The (110) surface of CuSn4 in Ccce (11.1 Å film) was studied in DFT-PBE (remark: doubtful: it includes the strain energy of another functional's geometry), where its surface formation energy equals 0.4 J/m2.

Within DFT-r2SCAN, the (110) surface of RuCo3Ni2 in Pmmm (6.1 Å film) (remark: doubtful: it includes the strain energy of another functional's geometry) is found to have a surface formation energy of 2.2 J/m2.

Within revPBE+D3(BJ), the (11-20) surface of wurtzite CdTe in P63mc (4.6 Å film) (remark: doubtful: it includes the strain energy of another functional's geometry) is found to have a surface formation energy of 0.4 J/m2.

Within DFT-r2SCAN, the (100) surface of Ti3MoSi2C6 in No. 5 (14.5 Å slab) is found to have a surface formation energy of 1.5 J/m2.

Within DFT-PBEsol, the (010) surface of Fe5Co in No. 65 (12.0 Å slab) is found to have a surface formation energy of 2.9 J/m2.

The (100) surface of orthorhombic NiGe in No. 62 (5.3 Å slab) was studied in MACE-MPA-0 (machine-learned potential), where its surface formation energy equals 1.4 J/m2.

The (001) surface of ScInN2 in I41/amd (4.5 Å film) was studied in LAK (remark: doubtful: it includes the strain energy of another functional's geometry), where its surface formation energy equals 1.0 J/m2.

Within DFT-PBE, the (11-20) surface of MgLa2TiO6 in R-3 (8.4 Å film) (remark: doubtful: it includes the strain energy of another functional's geometry) is found to have a surface formation energy of 1.0 J/m2.

Within DFT-PBEsol, the (010) surface of HfTiN2 in No. 59 (4.4 Å slab) is found to have a surface formation energy of 1.6 J/m2.

The (010) surface of Ta2VC3 in No. 15 (4.6 Å slab) was studied in r²SCAN+rVV10 (remark: doubtful: it includes the strain energy of another functional's geometry), where its surface formation energy equals 3.7 J/m2.

Within EAM (force field), the (11-20) surface of AuAg3 in No. 166 (5.9 Å slab) is found to have a surface formation energy of 1.1 J/m2.

Within DFT (LDA), the (10-10) surface of wurtzite AlN in P63mc (16.3 Å film) (remark: doubtful: it includes the strain energy of another functional's geometry) is found to have a surface formation energy of 2.4 J/m2.

Within DFT (LDA), the (11-20) surface of MnCo in P-6m2 (8.5 Å film) (remark: doubtful: it includes the strain energy of another functional's geometry) is found to have a surface formation energy of 4.1 J/m2.

The (11-20) surface of InGaSb2 in No. 156 (6.7 Å slab) was studied in DFT (LDA), where its surface formation energy equals 0.5 J/m2.

The (110) surface of NiCuAl2 in No. 123 (6.2 Å slab) was studied in MACE-MPA-0 (machine-learned potential), where its surface formation energy equals 1.2 J/m2.

Within PBEsol+D3(BJ), the (11-20) surface of AlBN2 in No. 156 (7.1 Å slab) (remark: doubtful: it includes the strain energy of another functional's geometry) is found to have a surface formation energy of 1.6 J/m2.